[r2SCAN] YIrZn (space group Cmcm): unit-cell edge length a = 4.126 Å, unit-cell parameter b = 9.894 Å, lattice constant c = 5.541 Å, calculated density = 10.18 g cm⁻³, average nearest-neighbor distance ⟨d_NN⟩ = 2.709 Å, separation of the closest pair of atoms = 2.624 Å
[r2SCAN] Sr₂Bi₃ (space group C2/m), point defect Ge_Bi (9-fold site), 1/15 substitution: unit-cell edge length a = 9.103 Å, unit-cell parameter b = 9.645 Å, lattice constant c = 4.623 Å, average of the 9 shortest interatomic distances from the doping site = 3.301 Å, lattice volume change on a per-atom basis = -1.674 %